Calculations on the reaction PhEt* + O* → cyclo[C(CHCH3)CHCHCHCHCH]* + OH* on Ru(10-11) (PhEt: ethylbenzene) with r²SCAN+rVV10//rev-vdW-DF2 (remark: not checked against measurements) yield a Δ$_{r}$E for separately adsorbed species of -0.09 eV.
Calculations on the Cl-transfer step from adsorbed SiCl$_{2}$ to the Mo(110) surface, SiCl$_{2}$* → SiCl* + Cl* with optB88-vdW//rev-vdW-DF2 (remark: not checked against measurements) yield a Δ$_{r}$E for separately adsorbed species of -1.32 eV.
With rev-vdW-DF2, we obtain for the reaction Cu(P(CH3)3)(acac)* → Cu(acac)* + P(CH3)3* on Al-terminated θ-CuAl2(001) (acac: acetylacetonate) (remark: this method puts whole depositions too far uphill; a bond is so stretched that an adsorbate may be little more than its pieces; the surface itself rearranges) a Δ$_{r}$E for separately adsorbed species of 0.07 eV.
With r²SCAN+rVV10//rev-vdW-DF2, we obtain for the reaction AlF3* → AlF2* + F* on Al/Ir-terminated IrAl(110) (remark: this method puts whole depositions too far uphill) a Δ$_{r}$E for separately adsorbed species of 0.79 eV.
Calculations on the reaction Mo(NH2)Br* → Mo(HBr)(NH)* on Mo/N-terminated β-Mo2N(001) with rev-vdW-DF2 (remark: this method puts whole depositions too far uphill; the program warned about an electronic state) yield a Δ$_{r}$E for separately adsorbed species of 2.56 eV.
Calculations on the reaction OH* + PhPO3H2 → C6H6O3P* + H2O (PhPO3H2 = phenylphosphonic acid) on SiOCH model surface of methylated a-SiO$_{2}$ (2.8 Si-CH$_{3}$/nm², 1.4 OH/nm²) (1.45 nm² cell) with HSE06-D3(BJ)//r²SCAN+rVV10 (remark: not checked against measurements; one patch of a glass that a learned potential made; the slab may have a lower form) yield an energy of the separated products relative to the separated reactants of -0.70 eV.
Calculations on the reaction SiMe3Cl → SiMe3* + Cl* (SiMe3Cl = chlorotrimethylsilane) on clean Cu(111) (0.88 nm² cell) with RPBE//r²SCAN+rVV10 (remark: not checked against measurements) yield an adsorbed-product state energy with respect to the isolated reactants of 0.76 eV.
With rev-vdW-DF2, we obtain for CHC* → CH* + C* on Si-terminated PtSi(011) (b < a < c setting) (remark: not checked against measurements; the surface itself rearranges) a Δ$_{r}$E for separately adsorbed species of 1.91 eV.